DFT results

formula	space group	case	functional	result
Sn2Sb2Te5	P1	-	PET-MAD-S 1.6 (machine-learned potential)	V/N 34.1 Å3/atom
SSeZr	-	two-dimensional crystal, on the lattice of SnSSe	HSEsol	theoretical VBM–CBM gap 1.30 eV